* GaN(10-10) surface with one NH<sub>2</sub> bonded to each topmost Ga atom and one H to each topmost N atom, reaction N-GaMe2* + N2H4 → N-GaMe(NHNH2)* + CH4 (co-reactant's ligand exchange; following N-H* + GaMe3 → N-GaMe2* + CH4; the grafted Ga is bonded to one N and one NH2 of the surface), slab area 0.99 nm² per cell: r2SCAN+rVV10 newly formed Ga–N bond distance in the final state 1.91 Å, newly formed H–N bond distance in the final state 1.03 Å
* tetragonal niobium monoarsenide (NbAs) in I4<sub>1</sub>md, no. 109, freestanding 2.95 nm thick membrane with (001) surface orientation, made, asymmetric slab of 20 atomic layers, ordered N adlayer (8.3 atoms/nm²) on the Nb-terminated top surface, 300 K, transport along the lower-conductivity in-plane <100> direction: DFT (r2SCAN) (remark: not checked against measurements; for the clean film: magnetic here, unlike the bulk, perhaps spuriously) ballistic conductance normalised by that of the bare film for the same transport direction 1.11
* cubic indium monophosphide (InP) in F-43m, no. 216, recoil event initiated on the indium sublattice, single 17.2 eV recoil along [-1 -0.72 0.65] in a 144-atom cell at 0 K, 4-fold P coordination, launched 11° from the vector to a bonded neighbour, initial line of flight passing 0.5 Å from the P atom 2.5 Å ahead: HSE06 on r2SCAN geometries (remark: not checked against measurements) stored defect energy after relaxation 6.10 eV
* amorphous In-Ga-Zn oxide (In:Ga:Zn = 4:1:1), In atom (with a share of the trapped electrons; neighbours O at 2.10, 2.14 and 2.15 Å; nearest metal Zn at 2.63 Å; 2.47 Å from the defect) at interstitial H (charge -1; as a hydroxyl; nearest metals Zn at 2.4 Å, In at 2.5 Å, Zn at 2.7 Å, In at 2.8 Å and In at 3.0 Å): DFT (r2SCAN) (remark: not checked against measurements; a learned potential made the glass; it may ionize in a larger cell; metals trap two of the electrons, and in HSE06 such forms are almost never as stable as charge +1; without the cell's charged background, about 0.2 eV higher per unit of positive charge; with the core hole its sign may differ) initial-state chemical shift of the In 1s binding energy from its mean in the defect-free film -0.09 eV, initial-state chemical shift of the In 1s XPS binding energy from the same atom's defect-free value 0.09 eV
* reaction Zr(CH2)* → Zr* + CH2* on Al-terminated D023-ZrAl3(110): harmonic transition-state theory on RPBE//rev-vdW-DF2 log10 of the forward rate coefficient in s⁻¹ at 200 °C 4.2, log10 of the forward rate coefficient in s⁻¹ at 300 °C 5.7, log10 of the forward rate coefficient in s⁻¹ at 400 °C 6.8, log10 of the reverse reaction rate per site in s⁻¹ at unit coverages and 300 °C 5.0
* SiO<sub>2</sub>(101) (α-cristobalite, 4.9 single silanols/nm²), reaction O-Ga(NMe2)2* + NH3 → O-Ga(NH2)(NMe2)* + HNMe2 (co-reactant's ligand exchange; following O-H* + Ga(NMe2)3 → O-Ga(NMe2)2* + HNMe2; the grafted Ga is bonded to one O and one OH of the surface), slab area 1.63 nm² per cell: r2SCAN+rVV10 top of the slab's occupied states referenced to vacuum before the step -5.57 eV, slab LUMO energy relative to vacuum before the reaction step -1.13 eV, ε<sub>HOMO</sub> of the product slab relative to the vacuum level after removal of any volatile product -5.50 eV, vacuum-aligned lowest empty level of the slab after reaction and purge of any gaseous product -1.42 eV
* Rh(acac)3* → Rh(acac)2* + acac* on O-precovered Rh(211) (5.6 O/nm²), 1.78 nm² cell, acac: acetylacetonate: rev-vdW-DF2 (remark: this method missed its lab check on clean surfaces' barriers; any barrier to entering the layer is left out; DFT didn't follow the whole path) TS energy vs. gas-phase reactant -0.32 eV
* pre-reaction complex of the gas-phase ligand exchange Al(C<sub>2</sub>H<sub>5</sub>)Cl<sub>2</sub> + Zn(C<sub>2</sub>H<sub>5</sub>)<sub>2</sub> → Al(C<sub>2</sub>H<sub>5</sub>)<sub>2</sub>Cl + Zn(C<sub>2</sub>H<sub>5</sub>)Cl, singlet spin state: ωB97X-D3(BJ) interatomic distance R(Al-Cl) for the bond cleaved during the reaction 2.14 Å, Mayer bond order for the aluminum–chlorine bond that undergoes cleavage in the reaction 1.03, interatomic distance R(Zn-C) for the bond cleaved during the reaction 1.98 Å, Mayer bond order for the zinc–carbon bond that undergoes cleavage in the reaction 0.90, Al–C separation for the bond created by the reaction 3.08 Å, Mayer bond order of the Al–C bond formed in the reaction 0.03
* the reaction H2O2* → 2 OH* on Mo(110) precovered with 12.5 CO per nm², 1.12 nm² cell: harmonic transition-state theory on rev-vdW-DF2 (remark: this method missed its lab check on clean surfaces' barriers; no saddle was found on the path) log10 of the forward rate coefficient in s⁻¹ at 200 °C 12.9, log10 of the forward rate coefficient in s⁻¹ at 300 °C 13.0, log10 of the forward rate coefficient in s⁻¹ at 400 °C 13.1, log10 of the reverse reaction rate per site in s⁻¹ at unit coverages and 300 °C -29.0
* non-crystalline In–Ga–Zn oxide with [In]:[Ga]:[Zn] = 5:1:3, O atom (bonded to 3 In; 3.74 Å from the defect) at interstitial H (charge -1; as a hydroxyl; nearest metals In at 2.3 Å, Zn at 2.5 Å, In at 2.5 Å, In at 2.7 Å and Zn at 3.0 Å): DFT (r2SCAN) (remark: such values missed their lab check; a learned potential made the glass; metals trap two of the electrons, and in HSE06 such forms are almost never as stable as charge +1; includes a lasting rearrangement of the glass) ¹⁷O quadrupole coupling C_Q (eQV_zz/h) 5.48 MHz, EFG tensor asymmetry 0.73
* step RuOF<sub>4</sub>* + H* → RuOF<sub>3</sub>* + HF* on Ru(0001) with a preadsorbed H coverage of 11.8 nm⁻², cell cross-section 1.02 nm^2: r2SCAN+rVV10//rev-vdW-DF2 (remark: the same calculation in rev-vdW-DF2 missed its lab check on clean surfaces' barriers; the barrier may be too low, as DFT didn't follow the whole path; DFT didn't follow the whole path) E<sub>act</sub> vs. separately adsorbed reactants 1.09 eV
* monoclinic gallia, K on the Ga site, charge +2, spin 2, on the Ga site with 4 O at a mean 1.84 Å, about C1 symmetry, nucleus: Ga with 6 O at 1.87 to 2.10 Å, 5.03 Å from the atom with the most spin: r2SCAN on HSE06 geometries (remark: a lower, rearranged state exists; the ground state is unsure; the isotropic part lacks core polarization; in a test radical the isotropic part was over 25% off the all-electron value) isotropic hf interaction constant a of ⁶⁹Ga -22.0 MHz, anisotropic part (A∥ − a<sub>iso</sub>)/2 of the ⁶⁹Ga hyperfine interaction -0.36 MHz
* amorphous Ga-Zn oxide (Ga:Zn = 2:1), Ga atom (bonded to 4 O; 3.64 Å from the defect) at interstitial H (charge +1; as a hydroxyl; nearest metals Ga at 2.4 Å, Zn at 2.5 Å, Ga at 2.6 Å, Ga at 3.0 Å and Ga at 3.1 Å): HSE06 on r2SCAN geometries (remark: such values missed their lab check; a learned potential made the glass) NQCC C_Q for Ga-71 7.9 MHz
* Si(110) surface with all other sites capped by H, band of the Si-H stretch of SiH bonded to three Si (4 modes per cell) beside the reacting site before the step BCl3(g) → BCl2* + Cl* (at two bonded surface atoms (bare Si and bare Si)), supercell cross-section 1.3 nm²: rev-vdW-DF2 ⟨d⟩ of the stretching bonds 1.508 Å
* uncovered (110) face of tantalum, B atom (in B2H4; bonded to 2 H and B, and to 3 Ta of the surface; one of 2 alike) of reacted B2H6 (split into 2 × BH2 (on Ta) and 2 × H (on Ta)), adsorbate coverage of 0.81 per nm²: r2SCAN ΔSCF on r2SCAN+rVV10 geometries (remark: not checked against measurements; other products may be lower) E<sub>B</sub>(B 1s) + Φ(adsorbate-free surface) − E<sub>B</sub>(B 1s, B bonded to 4 H and B in B<sub>2</sub>H<sub>6</sub> gas) -4.24 eV, B 1s XPS shift, initial-state part (ref. B bonded to 4 H and 1 B in B<sub>2</sub>H<sub>6</sub> gas, Φ of adsorbate-free surface added) -0.19 eV, B 1s binding-energy shift due to final-state screening (relative to B with bonds to 4 H and B in B<sub>2</sub>H<sub>6</sub> vapour, after adding the adsorbate-free surface's work function) -4.05 eV
* Ga-Zn-O in the amorphous phase (Ga:Zn at. ratio 5:1), Ga atom (bonded to 4 O; 2.26 Å from the defect) at interstitial H (charge -1; as a hydroxyl; nearest metals Ga at 2.3 Å, Ga at 2.5 Å, Ga at 2.6 Å, Zn at 2.7 Å and Ga at 2.9 Å): LAK on r2SCAN geometries (remark: such values missed their lab check; a learned potential made the glass; metals trap two of the electrons) NQCC C_Q for Ga-71 9.9 MHz